formula; system; theory; remark; lowest principal static k-value; middle eigenvalue of the static dielectric tensor; static dielectric constant κ along the highest-permittivity principal axis
rutile TiO2 with 2 Ga for Ti and 1 O vacancy in 12 formula units; lowest arrangement found, stress-free, space group Pmm2, the ideal rutile cell's axes a ≤ b, single domain at 0 K and fixed strain; r2SCAN+rVV10 with PBEsol's Born charges and ε∞; "this method missed its lab check; a very soft mode makes the permittivity uncertain along one axis; functionals disagree over twofold along one direction; the cell is polar, so this may be a frozen ferroelectric's response; undoped rutile TiO2 comes out much too soft"; 76.7; 140; 462
anatase polymorph of TiO2 with 1 O-site vacancy and substitution of 2 Ti by Bi per 12 formula units; lowest arrangement found, stress-free, space group P1, the ideal anatase cell's axes a ≤ b, single domain at 0 K and fixed strain; r2SCAN+rVV10 with PBEsol's Born charges and ε∞; "this method missed its lab check; the anatase cell is partly reconstructed"; 21.1; 29.0; 32.9
TiO2:Gd,H (rutile, 1 Gd_Ti + 1 H_i in 8 f.u.); lowest arrangement found, stress-free, space group P1, the ideal rutile cell's axes a ≤ b, single domain at 0 K and fixed strain; r2SCAN+rVV10 with PBEsol's Born charges and ε∞; "this method missed its lab check; the cell is polar, so this may be a frozen ferroelectric's response; undoped rutile TiO2 comes out much too soft"; 27.7; 63.9; 88.9
rutile TiO2 with 2 Al_Ti and 1 V_O per 16-f.u. cell; lowest arrangement found, (100) film at +1% biaxial strain, space group P1, the ideal rutile cell's axes, single domain at 0 K and fixed strain; GGA-PBEsol; "the same calculation in r2SCAN+rVV10 missed its lab check; the rutile cell can't hold a distortion that may lower it; the cell is polar, so this may be a frozen ferroelectric's response; undoped rutile TiO2 comes out much too soft"; 73.1; 115; 129
TiO2:Sr,H (rutile, 1 Sr_Ti + 2 H_i in 8 f.u.); lowest arrangement found, stress-free, space group Cm, the ideal rutile cell's axes a ≤ b, single domain at 0 K and fixed strain; GGA-PBEsol; "the same calculation in r2SCAN+rVV10 missed its lab check; the rutile cell is partly reconstructed; functionals disagree on how polar it is; undoped rutile TiO2 comes out much too soft"; 15.4; 36.3; 66.8
(110)-oriented SrTiO3/BaZrO3 perovskite superlattice; 2 and 2 cation planes in turn, stress-free, space group P2, pseudocubic axes a ≤ b, single domain at 0 K and fixed strain; r2SCAN+rVV10 with PBEsol's Born charges and ε∞; "this method missed its lab check; the cell is polar, so this may be a frozen ferroelectric's response; its symmetry isn't settled; omits the quantum motion that keeps real SrTiO3 non-polar"; 32.1; 59.8; 88.4
perovskite CaTiO3; (111) film clamped to the lattice of SrRuO3, space group Pc, pseudocubic axes a ≤ b ≤ c, single domain at 0 K and fixed strain; GGA-PBEsol; "the same calculation in r2SCAN+rVV10 missed its lab check; the cell is polar, so this may be a frozen ferroelectric's response; r2SCAN+rVV10 overestimates undoped CaTiO3's permittivity"; 69.0; 199; 238
Ca3Zr2O7 (Ruddlesden-Popper); (001) film at 0% biaxial strain, space group Cmc21, the ideal Ruddlesden-Popper cell's axes a ≤ b, single domain at 0 K and fixed strain; LDA; not checked against measurements; 23.5; 25.7; 26.7
rutile TiO2 with 2 B for Ti and 1 O vacancy in 16 formula units; lowest arrangement found, stress-free, space group P1, the ideal rutile cell's axes a ≤ b, single domain at 0 K and fixed strain; r2SCAN+rVV10 with PBEsol's Born charges and ε∞; "this method missed its lab check; the cell is polar, so this may be a frozen ferroelectric's response; undoped rutile TiO2 comes out much too soft"; 65.5; 83.8; 87.9
rutile TiO2 with 1 Ga for Ti and 1 P for Ti in 8 formula units; lowest arrangement found, stress-free, space group P1, the ideal rutile cell's axes a ≤ b, single domain at 0 K and fixed strain; GGA-PBEsol; "the same calculation in r2SCAN+rVV10 missed its lab check; functionals give different space groups; the cell is polar, so this may be a frozen ferroelectric's response; undoped rutile TiO2 comes out much too soft"; 78.9; 82.4; 88.9
TiO2 in the rutile structure with Ge occupying 1 of the Ti sites in 8 formula units; (110) film clamped to the lattice of SnO2, space group P1, the ideal rutile cell's axes a ≤ b, single domain at 0 K and fixed strain; r2SCAN+rVV10 with PBEsol's Born charges and ε∞; "this method missed its lab check; for one orientation of the dopants; the cell is polar, so this may be a frozen ferroelectric's response; undoped rutile TiO2 comes out much too soft"; 62.0; 70.5; 152
rutile TiO2 codoped with 1 In_Ti and 1 Sb_Ti per 8 f.u.; lowest arrangement found, stress-free, space group Cm, the ideal rutile cell's axes a ≤ b, single domain at 0 K and fixed strain; r2SCAN+rVV10 with PBEsol's Born charges and ε∞; "this method missed its lab check; the cell is polar, so this may be a frozen ferroelectric's response; undoped rutile TiO2 comes out much too soft"; 55.1; 108; 156
TiO2 in the rutile structure with Si occupying 1 of the Ti sites in 8 formula units; (110) film clamped to the lattice of IrO2, space group Cm, the ideal rutile cell's axes a ≤ b, single domain at 0 K and fixed strain; r2SCAN+rVV10 with PBEsol's Born charges and ε∞; "this method missed its lab check; for one orientation of the dopants; the cell is polar, so this may be a frozen ferroelectric's response; undoped rutile TiO2 comes out much too soft"; 45.5; 62.3; 62.7
rutile TiO2; (110) film clamped to the lattice of SnO2, space group Ima2, the ideal rutile cell's axes a ≤ b, single domain at 0 K and fixed strain; GGA-PBEsol; "the same calculation in r2SCAN+rVV10 missed its lab check; the cell is polar, so this may be a frozen ferroelectric's response; undoped rutile TiO2 comes out much too soft"; 37.8; 62.0; 119
anatase TiO2:Ge (5 Ge_Ti per 8 f.u.); one quasi-random cell, stress-free, space group P2, the ideal anatase cell's axes a ≤ b, single domain at 0 K and fixed strain; GGA-PBEsol; the same calculation in r2SCAN+rVV10 missed its lab check; 13.2; 19.0; 20.8
rutile TiO2 with 2 Al for Ti and 1 O vacancy in 8 formula units; lowest arrangement found, (100) film clamped to the lattice of RuO2, space group P1, the ideal rutile cell's axes, single domain at 0 K and fixed strain; GGA-PBEsol; "the same calculation in r2SCAN+rVV10 missed its lab check; functionals give different space groups; the cell is polar, so this may be a frozen ferroelectric's response; undoped rutile TiO2 comes out much too soft"; 28.0; 33.9; 63.7